Simulation summary

DFT (r2SCAN) gives CdMgSSe (P3m1) (biaxially strained by -0.8% in the (10-10) plane) an ε(0) of 7.8.